DFT results

| Compound | Symmetry | Case | Functional | Remark | Result |
|---|---|---|---|---|---|
| superlattice intrinsic stacking fault on (1 1 1) with displacement vector 1/3[-1 -1 2] in L12 Al3Lu | - | - | r²SCAN | - | largest-hole radius (distance to nearest atomic nucleus) 2.08 Å |
| amorphous InGaZnO4 (a-InGaZnO4) | - | O atom (neighbours Ga at 1.79 Å (which has 4 O), Zn at 1.91 Å (4 O), Zn at 1.93 Å (4 O)), sample 5, generated by quenching, no defect introduced, smeared by 1 eV, energy axis anchored to the peak position measured for ZnO | r2SCAN with half a core hole | such values missed their lab check; a learned potential made the glass | photon energy at which the O K-edge absorption cross section first reaches 0.25 Mb 531.94 eV; intensity-weighted mean energy of the O K-edge absorption (528–548 eV) 538.97 eV; oxygen K-shell absorption peak energy E_p (only peak) 537.6 eV |
| aluminium (Al) | No. 225 | Cu_Al-N_i pair, cell with 108 lattice sites, defect–defect distance 4.36 Å, 1 bridging host atom, N 4-fold coordinated to Al | r²SCAN | - | relaxation volume change ΔV_rel on pairing 0.6 Å^3; maximum host-atom displacement 0.16 Å; QTAIM atomic charge q(Cu) -0.81 e; shortest copper-aluminum distance 2.70 Å; off-center displacement of Cu 0.04 Å; QTAIM atomic charge q(N) -2.46 e |
| gaseous TeF | - | name: tellurium monofluoride | ωB97M-V//ωB97X-D3(BJ) | - | change in cation energy upon geometry optimization from the neutral structure -0.06 eV; change in anion energy upon geometry optimization from the neutral structure -0.10 eV |
| ScPdSi | No. 62 | relaxed using the r2SCAN functional, b the shortest axis and c the longest | r2SCAN + SOC | - | areal ballistic conductance for transport normal to the (111) plane 0.500 ×10¹⁵ S/m² |
| isolated neutral Si–Cl diatomic system | - | lowest-energy electronic solution found, head-on encounter, energy as E_CM | scalar-relativistic Hartree-Fock | not checked against measurements | apsis of the collision at 1000 eV 0.423 Å; apsis of the collision at 3000 eV 0.2567 Å |
| zinc-blende InP | F-43m | interstitial In, charge +2, spin 1/2, about Td symmetry, nucleus: In with 4 P at 2.62 Å and 6 In at 3.14 Å, part of the defect and with the most spin | HSE | the isotropic part lacks core polarization | A(¹¹⁵In) principal value (smallest in magnitude) 6933 MHz; principal ¹¹⁵In hyperfine coupling constant of intermediate magnitude 6933 MHz; ¹¹⁵In hyperfine A-tensor eigenvalue with the largest absolute value 6933 MHz |
| elemental silicon (Si) | No. 227 | Ta_i at the 90° Shockley partial, Burgers vector 1/6⟨112⟩, line along ⟨110⟩, glide plane (111), core structure: glide set, with the double-period reconstruction, one defect per 15.4 Å of line | HSE06 on r2SCAN geometries | not checked against measurements | ground-state charge of the core-segregated defect with E_F at the middle of the band gap 0.00 e; ground-state charge of the defect in bulk material away from the dislocation, E_F at the middle of the band gap 0.00 e; core-site defect level (+1/0) above bulk E_v 0.51 eV; core-site defect level (0/-1) above bulk E_v 0.93 eV; +2/+1 charge-state transition energy in the bulk crystal, away from the dislocation, referenced to the bulk valence band edge 0.38 eV; +1/0 charge-state transition energy in the bulk crystal, away from the dislocation, referenced to the bulk valence band edge 0.55 eV |
| amorphous Al2O3 between TiN(001) electrodes with 5.2 more O per nm² | - | interstitial H (2.5 Å into the amorphous Al2O3 from the electrode's outer plane; nearest its centre are H at 0.0 Å, O at 1.0 Å and O at 1.5 Å) in a stack | PBEsol on r2SCAN geometries | atoms' shifts narrowly missed their lab check; one small model of the interface; the stack has a lower, rebuilt form | initial-state O 1s XPS shift produced by the defect at a single atomic site 3.0 Å from its center 0.34 eV; initial-state O 1s core-electron binding energy shift (ΔCEBE) induced by the defect on one atom lying 3.3 Å from its centre, the lower in value of 2 classes at that radius 0.05 eV; initial-state O 1s core-electron binding energy shift (ΔCEBE) induced by the defect on one atom lying 3.3 Å from its centre, the higher in value of 2 classes at that radius 0.38 eV; initial-state Ti 2p XPS shift produced by the defect at a single atomic site 3.3 Å from its center 0.02 eV |
| a (110) superlattice of rock-salt MgO and CaO | - | 2 and 2 cation planes in turn, stress-free, space group Pmmn | r2SCAN+rVV10 | not checked against measurements | effective CN of Ca atoms 5.9; max. Ca displacement from ideal site 0.06 Å; max. O displacement from ideal site 0.15 Å |
| p(2×1)-O/Mo(110) (0.5 ML, threefold hollow) | - | surface Mo atom (bonded to O and 10 Mo, and to O of the adsorbate; 1.1 Å below the adsorbate-free surface's top heavy atom) beside intact adsorbed acetic acid, surface concentration Γ = 0.89 nm⁻² | r2SCAN on r2SCAN+rVV10 geometries | - | ground-state q_Bader(Mo) 0.52 e; final-state partial charge on Mo from Bader analysis, including the charge of the core hole 0.09 e |
| hydrogen interstitial (H_i) in amorphous Ga-Zn oxide with Ga:Zn = 1:1 | - | site-averaged | HSE06 (relaxed in HSE06) | a learned potential made the glass; not checked against measurements; the RPA puts such levels lower in energy; some of its traps are shallow in r2SCAN, and may ionise in a larger cell | charge-state transition level (-1/+1) under the CBM -0.20 eV; thermodynamic transition level ε(+1/-1) measured downwards from the CBM, after any downhill hop in each charge state -0.20 eV |